Calculated properties

Q: What does r2SCAN meta-GGA give for AgPbSeBr (P3m1)?
A: The density is 6.54 g/cm³, the energy above competing phases is 49 meV/atom and the cohesive energy is 2.95 eV/atom.

Q: What does r2SCAN+rVV10 give for SrZrN2 (R-3m)?
A: The density is 5.94 g/cm³, the energy above competing phases is -98 meV/atom and the cohesive energy is 6.02 eV/atom.

Q: What does r2SCAN+rVV10 give for KAsF6 (R-3)?
A: The density is 3.27 g/cm³, the energy above competing phases is 26 meV/atom and the cohesive energy is 3.82 eV/atom.

Q: What does r2SCAN meta-GGA give for Pd3TlPbS2 (R-3m)?
A: The density is 9.16 g/cm³, the energy above competing phases is 17 meV/atom, the cohesive energy is 3.74 eV/atom and the states at Fermi level is 0.61 per eV per atom.